Computed values

* Fe5Ni3 (C2): GGA-PBEsol average DOS within approximately ±0.2 eV of the Fermi level 0.837 states/eV per atom, spin polarisation near the Fermi level -29.78 %, maximum local spin moment 2.540 μB
* Sr2BiNbO6 (P4/mmm): DFT-LDA average DOS within approximately ±0.2 eV of the Fermi level 0.126 states/eV per atom
* CoNi2Cu (P4mm), -3% (001) biaxial strain: GGA-PBE average DOS within approximately ±0.2 eV of the Fermi level 1.132 states/eV per atom, mean magnitude of the group velocity on the Fermi surface 2.572 10⁵ m/s, spin polarisation near the Fermi level -62.05 %, maximum local spin moment 1.689 μB, avg. in-plane stress (+ = tension) -8.145 GPa
* W2CSi (R-3m): GGA-PBE average DOS within approximately ±0.2 eV of the Fermi level 0.656 states/eV per atom, mean magnitude of the group velocity on the Fermi surface 4.966 10⁵ m/s
* WMoN (Imma), +1.5% shear strain between [100] and [001]: GGA-PBEsol average DOS within approximately ±0.2 eV of the Fermi level 0.499 states/eV per atom, E_strain 1.147 meV/atom, shearing stress 2.040 GPa
* CSi3 (Pmma): GGA-PBEsol average DOS within approximately ±0.2 eV of the Fermi level 0.147 states/eV per atom
* Co3PdTe4 (P2/m): GGA-PBE (remark: doubtful) average DOS within approximately ±0.2 eV of the Fermi level 0.929 states/eV per atom
* molybdenum ditelluride, 2D form, uniaxial ΔL/L0 = -1% along the in-plane direction orthogonal to a shortest lattice vector: GGA-PBEsol (remark: doubtful) average DOS within approximately ±0.2 eV of the Fermi level 0.177 states/eV per atom
* FeCoNi (Pmm2): r²SCAN average DOS within approximately ±0.2 eV of the Fermi level 0.554 states/eV per atom, spin polarisation near the Fermi level -51.97 %, maximum local spin moment 2.915 μB
* AgZnSi (P-6m2): GGA-PBE average DOS within approximately ±0.2 eV of the Fermi level 0.228 states/eV per atom
* vanadium aluminum carbide MAX phase, uniaxial strain ε = +1% along [0001]: revTPSS average DOS within approximately ±0.2 eV of the Fermi level 0.555 states/eV per atom
* ScTaFe2 (Fm-3m), with the lattice vectors of TiTaFe2: GGA-PBE (remark: doubtful) average DOS within approximately ±0.2 eV of the Fermi level 0.253 states/eV per atom
* TiCoNi2Al2 (Amm2): r2SCAN+rVV10 average DOS within approximately ±0.2 eV of the Fermi level 0.596 states/eV per atom
* B2 ZnRh: optB88-vdW average DOS within approximately ±0.2 eV of the Fermi level 0.737 states/eV per atom, mean magnitude of the group velocity on the Fermi surface 4.950 10⁵ m/s
* ZrVSiGe (Pmm2), on the lattice of ZrTiSiGe: GGA-PBE average DOS within approximately ±0.2 eV of the Fermi level 0.600 states/eV per atom
* CaMnCoP2 (I-4m2): LAK average DOS within approximately ±0.2 eV of the Fermi level 0.398 states/eV per atom
* Pt2Bi (P4/nmm), with the lattice vectors of Pt2Sb: GGA-PBE average DOS within approximately ±0.2 eV of the Fermi level 0.463 states/eV per atom
* Ta3Nb3C4 (P3m1): GGA-PBE average DOS within approximately ±0.2 eV of the Fermi level 0.576 states/eV per atom
* HfTaGa4 (Pmmm): DFT-LDA average DOS within approximately ±0.2 eV of the Fermi level 0.425 states/eV per atom
* Ag3Au3GaSb (R3m): GGA-PBE average DOS within approximately ±0.2 eV of the Fermi level 0.279 states/eV per atom
* TaMoS2Se2 (P-6m2): PBE+D3(BJ) average DOS within approximately ±0.2 eV of the Fermi level 0.448 states/eV per atom
* tungsten trisulfide (Imma), +2% (010) biaxial strain: GFN1-xTB (tight binding) average DOS within approximately ±0.2 eV of the Fermi level 0.551 states/eV per atom, E_strain 9.155 meV/atom, avg. in-plane stress (+ = tension) 3.328 GPa
* LiDy4FeCd2 (R-3m): GGA-PBEsol average DOS within approximately ±0.2 eV of the Fermi level 4.030 states/eV per atom, spin polarisation near the Fermi level -83.17 %, maximum local spin moment 4.632 μB
* PtPdSi2 (Pmn2_1), applied [001]–[100] shear of +1.12%: RPBE average DOS within approximately ±0.2 eV of the Fermi level 0.231 states/eV per atom